DFT results

BaIrSbO6(11-20) (P312), 10.6 Å film / r2SCAN+D3(BJ) / calculated bandgap energy: 0.34 eV
NbSe2 (niobium(IV) selenide) (P63/mmc), iridium at the niobium position (Ir_Nb) (site 2 of 2), 1 in 12 / MS-PBEl / average DOS within approximately ±0.4 eV of the Fermi level: 0.577 states/eV per atom
Ti4C2AsP (P-6m2), neutral antisite carbon on the arsenic sublattice (C_As), 32-atom cell / HSE06 hybrid DFT / average DOS within approximately ±0.4 eV of the Fermi level: 0.416 states/eV per atom
ScZnCrO4 (Imma) / DD-r2SCANH / calculated largest gap near EF: 5.040 eV / calculated energy gap between occupied and unoccupied states: 5.040 eV / max. atomic spin moment ms: 2.589 Bohr magnetons
TaCoSi (Pnma), germanium at the silicon position (Ge_Si), 1 in 8 / HSE06 hybrid DFT / substitution energy: 0.92 eV
Ni3In4(001) (C2/m), 4.9 Å film / HSE06 hybrid DFT (remark: doubtful: the average over energy may be far from the value at the Fermi level itself, and can even change the other way) / average DOS within approximately ±0.2 eV of the Fermi level: 0.443 states/eV per atom
MgZn4S3Te2 (R3m) / PET-OMAD-S (machine-learned potential) (remark: without LO-TO splitting) / highest Γ-point phonon frequency: 329 cm-1
Ba2CaS3 (P-3m1) / HSE06 hybrid DFT / calculated largest gap near EF: 3.077 eV / calculated energy gap between occupied and unoccupied states: 3.077 eV
SrTcO3(100) (C2/m), 12.2 Å film / r2SCAN+D3(BJ)-ATM / calculated bandgap energy: 0.65 eV
WMo(111) (Fd-3m), 10.9 Å film / TM / average DOS within approximately ±0.2 eV of the Fermi level: 0.456 states/eV per atom
Tl2MnSnCl6(10-10) (R-3), 8.6 Å film / DFT (PBEsol) (remark: not the ground state) / CBM depth below vacuum: 3.45 eV
ScNb2B6(10-10) (P6/mmm), 18.6 Å film / r2SCAN meta-GGA / average distance from each atom to its closest neighbor: 2.003 angstrom / film thickness t from the outermost nuclear positions: 17.05 angstrom / min. internuclear distance: 1.770 angstrom
SrAl2Te4 (Cccm), neutral antisite aluminum on the tellurium sublattice (Al_Te) (site 2 of 2), 28-atom cell / revM06 (remark: doubtful) / calculated largest gap near EF: 1.879 eV
Sc6PtCu5 (Cmmm), (010) surface, 6.8 Å film / r2SCAN meta-GGA / WF: 3.54 eV
TiNbNi(010) (Ima2), 12.1 Å film / DFT (PBEsol) / WF: 3.66 eV
RhNiAuIn (F-43m), neutral antisite gold on the nickel sublattice (Au_Ni), 32-atom cell, from the pure elements / r2SCAN+rVV10 / defect formation enthalpy ΔHf: 0.11 eV